{"compound": "NiAs-type MoN", "space_group": "P63/mmc", "system": "[11-20], [0001] shear strain component = +6.75%", "method": "SCAN", "density of states within about 0.2 eV of the Fermi level [states/eV per atom]": 0.459, "mean Fermi velocity [10⁵ m/s]": 6.877}
{"compound": "HfTiVN3", "space_group": "I4mm", "system": "+1% equibiaxial strain in (001)", "method": "PBEsol", "volume [Å³ per atom]": 10.0}